1. hydroxylated α-cristobalite SiO2(101) (single silanols, 4.9 OH/nm²), band of the skeletal bend at CH bonded to two C and Hf (the 2nd highest in wavenumber of 3 such; one mode per cell) at the reacting site after the step O-H* + Hf(MeCp)2Me(OMe) → O-Hf(MeCp)Me(OMe)* + MeCpH, cell area 1.6 nm²: r2SCAN+rVV10 (remark: the product may have lower forms) proportion of the band due to the named motion 72 %
2. NH2/H-terminated Si(100)-(2×1) (one of each per dimer, all NH2 on the same side of the dimer row), band of the antisymmetric N-H stretch of NH2 bonded to Hf and Si (one mode per cell) at the reacting site after the step N-H* + Hf(NEtMe)4 → N-Hf(NEtMe)3* + HNEtMe, cell area 1.2 nm²: DFT-PBEsol (remark: not checked against measurements; the product may have lower forms; rough, from few k-points) per-cell infrared absorption intensity summed over x and y in the surface plane 120 km/mol
3. aqueous conversion of [Sn(H2PO4)2(H2O)] (distorted trigonal pyramidal, singlet, ligand bound by 2 phosphoryl O, protonated at phosphoryl O ×4) to [Sn(H2PO4)2(H2O)2] (seesaw, singlet, ligand bound by 2 phosphoryl O, protonated at phosphoryl O ×4), balanced by liquid water; ligand, in any protonation state: phosphate: ωB97M-V/SMD//B3LYP-D4 with no outer waters (remark: not checked against measurements) standard-state Gibbs free energy change (25 °C) 10.1 kJ mol⁻¹
4. beta-Ga2O3 in C2/m, Al on Ga's site next to Ca on Ga's site, charge 0, spin 1/2, on the Ga site with 6 O at a mean 2.00 Å and the Ga site with 6 O at a mean 2.00 Å, about C1 symmetry, nucleus: O with 2 Ga at 1.87 to 1.88 Å and 1 Al at 1.90 Å, 2.6 Å from the atom with the most spin: PBEsol on HSE06 geometries isotropic hyperfine parameter a for ¹⁷O -10.8 MHz, anisotropic ¹⁷O hyperfine coupling constant b (A∥ = a + 2b) -17.4 MHz, C_Q(¹⁷O) 4.80 MHz, net unpaired spin inside the atomic Voronoi polyhedron 0.110 electrons
5. rutile tin dioxide in P4_2/mnm, No. 136, Ag substitutional on Sn, N↑ − N↓ equivalent to 2 μB at q = -1 and 1 μB at q = -2: hybrid DFT (HSE06) (remark: such barriers missed their lab check, and real ones can be far lower) classical electron capture barrier at charge -1 from the configuration coordinate diagram 0.18 eV, Marcus activation energy for electron capture by the defect in charge state -1 0.17 eV, classical h⁺ capture barrier (CCD curve crossing, q_initial = -2) 1.30 eV, Marcus barrier for hole capture in charge state -2 1.03 eV
6. H_i in a-In-Ga-Sn-O (In:Ga:Sn = 1:1:1), mean across sites: DFT (r2SCAN) (remark: a learned potential made the glass; not checked against measurements; some of its traps are shallow in r2SCAN, and may ionise in a larger cell) energy change from the hydride to a hydroxyl with two neighboring trapped electrons at charge -1 -1.04 eV
7. Si-N bond breaking by HF2⁻(aq) in SiCN modeled as a SiF3-N(CH3)2 cluster, 3 added explicit waters, c(etchant) = 1 mol/L, along the associative path: ωB97M-V/SMD//B3LYP-D4 (remark: this method missed its lab check) free energy of the pre-reaction complex with respect to the isolated reactants at 25 °C 33.1 kJ mol⁻¹, first transition-state free energy with respect to infinitely separated reactants (silicon–fluorine bond formation and hydrogen transfer, 25 °C) 33.4 kJ mol⁻¹, Gibbs free energy of the first intermediate (adduct) relative to the separated reactants at 25 °C -8.4 kJ mol⁻¹, TS2 free energy vs. free reactants (2 H transfers, 25 °C) 1.8 kJ mol⁻¹, Gibbs energy ΔG of the 2nd intermediate (addition complex) relative to the infinitely separated reactants at 25 °C -61.3 kJ mol⁻¹, Gibbs free energy of TS3 (Si-F bond formation) relative to the separated reactants at 25 °C -46.9 kJ mol⁻¹
8. reaction Ru(acac)2(CO)2* → Ru(acac)2(CO)* + CO* on Al-terminated RuAl(100) precovered with 2.5 CH3 per nm², 1.61 nm² cell, acac: acetylacetonate: optB88-vdW//rev-vdW-DF2 (remark: the same calculation in rev-vdW-DF2 missed its lab check on clean surfaces' barriers; any barrier to entering the layer is left out) E_TS − E(gas-phase reactant) -3.99 eV